When wurtzite AlN with Y on 16.7% of the cation sites, with the dopants filling whole columns along c (stress-free, Al40Y8N48 cell, single domain) is calculated with LDA (remark: the same calculation in r2SCAN+rVV10 missed its lab check), the d33 is 9.0 pm/V, the d31 is -3.8 pm/V, the d15 is -4.5 pm/V and the d33,f (clamped film, along c) is 6.07 pm/V.

We ran harmonic transition-state theory on RPBE//rev-vdW-DF2 on the bond-breaking step that turns adsorbed Rh(CH₂CHCH₂)₃ into adsorbed Rh(CH₂CHCH₂)₂(CH₂CHCH) plus hydrogen adatom on Al/Rh-terminated RhAl(110) (remark: the barrier may be too low, as DFT didn't follow the whole path) and found that its lg(k_rev/s⁻¹) at 300 °C, site-normalised, unit coverages is 3.5 and its log₁₀ of the surface reaction probability per collision from the gas phase at 300 °C is -13.7.

When the ligand transfer O* + Hacnac → O-H* + acnac* (acnac = 4-iminopent-2-en-2-olate), which hands acnac to a top Zr atom (originally bonded to 6 O) on unmodified (1̄11) face of monoclinic-phase ZrO₂ (1.33 nm^2 surface supercell) is calculated with rev-vdW-DF2//r2SCAN+rVV10 (remark: not checked against measurements; the barrier may be largely the molecule's release from another site), the activation barrier relative to the adsorbed state is 0.42 eV, the transition state energy with respect to the separated reactants is -1.38 eV and the E_b,rev is 0.33 eV.

When gaseous Sb(SiH3) (name: (silyl)antimony) is calculated with r2SCAN-D4//ωB97X-D3(BJ) (remark: the singlet is spin-contaminated, so the true gap is probably about twice this), the electronic energy difference (singlet minus triplet) is 0.27 eV.

We ran r2SCAN on r2SCAN+rVV10 geometries on intact adsorbed HCOOH on β-Si3N4(0001) with 6.0 NH2 and 6.0 NH per nm² (coverage 0.67 per nm²) and found that its adsorbate-induced vacuum level shift relative to the adsorbate-free surface is 0.44 eV.

When a surface Si atom (bonded to 2 Ni and Si, and to 2 O of the adsorbate; 0.3 Å above the adsorbate-free surface's top heavy atom) beside reacted O3 (split into O (on Si) and 2 × O (on Ni and Si)) on bare NiSi (010) substrate (Pnma axes, b < a, c) (coverage = 0.89/nm2) is calculated with r2SCAN+rVV10 (remark: the thin slab distorts; the surface is metastable, as it has a lower form; other products may be lower), the d_min(Si–Ni) is 2.40 Å, the max. Si-Ni bond distance is 2.42 Å, the silicon–silicon bond length is 2.50 Å, the shortest Si–O bond length to the adsorbate is 1.63 Å and the maximum bond length r_max(Si–O_ads) is 1.71 Å.

We ran HSE06 on r2SCAN+rVV10 geometries on a substrate-free HfO₂ film with a thickness of 5 cation layers, cut parallel to the (011) plane of the polar Pca21 crystal (polar axis along c, clean surfaces) (remark: not checked against measurements; includes the effect of the field from its faces' net charge) and found that its surface excess energy per unit area relative to the parent crystal, averaged over both sides is 1.739 J/m² and its relative energy ΔE referenced to monoclinic P21/c bulk is 878.9 meV per cation.

When an In atom (bonded to 7 O at 2.13 to 2.62 Å) in amorphous In-Ga oxide (In:Ga = 3:1) (defect-free, quenched sample 3) is calculated with LAK on r2SCAN geometries (remark: such values missed their lab check, which had only other elements; a learned potential made the glass), the ¹¹⁵In NQCC (C_Q) is -132 MHz.